DFT results

crystal	case	method	remark	shift of the vacuum level from the unmodified surface (against the potential deep in the slab) [eV]
hydroxylated rutile SnO2(110), with 4.7 terminal OH and 4.7 bridging OH per nm², after replacing 4.7 OH per nm² by Cl	1.29 nm² cell	r²SCAN+rVV10	sensitive to the slab's thickness	0.83
Cl-covered Ge(100) at 3.1 Cl atoms/nm², starting from the clean p(2×2) buckled-dimer surface	1.28 nm² surface cell	HSE06//r²SCAN+rVV10	r2SCAN+rVV10 missed its lab check on level shifts	0.96